Computed values

* amorphous indium gallium zinc oxide with an atomic ratio of In:Ga:Zn = 3:1:1, H atom (of a hydroxyl; nearest O at 0.981 and 1.93 Å; its O has Ga at 1.96 Å (which has 6 O), In at 2.14 Å (5 O)) at an O vacancy holding two H (charge +2; as one H on metal and a hydroxyl; the missing O was bonded to 2 In and 1 Ga; nearest metals Ga at 1.7 Å, In at 2.3 Å, In at 2.9 Å, In at 3.3 Å and Zn at 3.4 Å): LAK on r2SCAN geometries (remark: such values missed their lab check, which had only other elements; a learned potential made the glass; includes a lasting rearrangement of the glass) ²H quadrupolar coupling constant (C_Q) 0.242 MHz, quadrupole asymmetry parameter η 0.12
* ClF₃ on rutile SnO₂(110) with a fluorinated surface of 4.7 terminal and 4.7 bridging F per nm², molecular adsorbate, areal density 0.78 nm⁻²: rev-vdW-DF2//r2SCAN+rVV10 (remark: not checked against measurements; depends on the slab's thickness) binding energy to the surface (negative if bound) -0.31 eV
* amorphous oxide of In and Zn in the atomic ratio 1:3, O atom (bonded to 1 In and 3 Zn; 2.81 Å from the defect) at interstitial H (charge -1; as a hydroxyl; nearest metals In at 2.6 Å, Zn at 2.7 Å, In at 2.7 Å, Zn at 2.9 Å and Zn at 2.9 Å): HSE06 on r2SCAN geometries (remark: such values missed their lab check; a learned potential made the glass; it may ionize in a larger cell; metals trap two of the electrons, and in HSE06 such forms are almost never as stable as charge +1; includes a lasting rearrangement of the glass; the sign means little, as η is near 1) ¹⁷O quadrupole coupling constant (C_Q) 3.06 MHz
* wurtzite GaN (space group P63mc), Mn on Ga's site next to Si on Ga's site, charge +1, spin 2, about Cs symmetry, nucleus: Si with 4 N at 1.75 to 1.79 Å, part of the defect, 3.2 Å from the atom with the most spin: DFT-HSE06 (remark: the isotropic part lacks core polarization) smallest-magnitude principal value of the ²⁹Si hyperfine tensor -2.09 MHz, intermediate-magnitude principal value of the ²⁹Si hyperfine tensor -2.54 MHz, silicon-29 hyperfine interaction along the principal axis of strongest coupling -3.68 MHz